Computed values

chlorinated monoclinic HfO2(-111), with 2.3 terminal Cl and 6.9 bridging Cl per nm², one impact of a neutral 25 eV Ar atom, incident along the normal, on a line that passes 0.48 Å from Cl 1.1 Å above the top and 1.72 Å from Hf 0.6 Å below the top, slab at 0 K
functional: r2SCAN molecular dynamics
remark: not checked against measurements; one trajectory, not a mean
number of target bonds broken and not re-formed: 0.00

Si(100)-(2×1), with one Br on each dimer atom, one impact of a neutral 25 eV Ar atom, incident along the normal, aimed at a point 0.1 Å from the highest Si atom, on a line that passes 0.77 Å from Br 2.1 Å above the top and 0.10 Å from Si at the top, slab at 0 K
functional: r2SCAN molecular dynamics
remark: not checked against measurements; one trajectory, not a mean
number of the slab's bonds left broken (between the atoms that remain, after relaxing): 4
number of new bonds in the slab (between the atoms that remain, after relaxing): 4

monolayer MoS2, one impact of a neutral 35 eV Ar atom, incident along the normal, aimed at a point 0.1 Å from the middle of the widest gap between the top atoms, on a line that passes 1.73 Å from S at the top and 1.87 Å from S at the top, slab at 0 K
functional: r2SCAN molecular dynamics
remark: not checked against measurements; one trajectory, not a mean
number of target bonds broken and not re-formed: 0.00

bare (111) face of Pt, one impact of a neutral 14.3 eV Xe atom, incidence angle 45° from the surface normal, impact parameters 1.61 and 0.84 Å to two top-layer Pt atoms, slab at 0 K
functional: r2SCAN molecular dynamics
remark: not checked against measurements; one trajectory, not a mean
number of target bonds broken and not re-formed: 0.00

bare (100) face of W, one impact of a neutral 15 eV He atom, incident along the normal, on a line that passes 1.63 Å from W at the top and 1.06 Å from W 1.5 Å below the top, slab at 0 K
functional: r2SCAN molecular dynamics
remark: not checked against measurements; one trajectory, not a mean
number of target bonds broken and not re-formed: 0.00

amorphous SiO2 (1.4 free OH nm⁻²), one impact of a neutral 50 eV Ar atom, incident at 75° from the normal, on a line that passes 1.57 Å from O 0.6 Å below the top and 1.87 Å from O 0.4 Å below the top, slab at 0 K
functional: r2SCAN molecular dynamics
remark: not checked against measurements; one trajectory, not a mean; a learned potential made the glass
number of target bonds broken and not re-formed: 0.00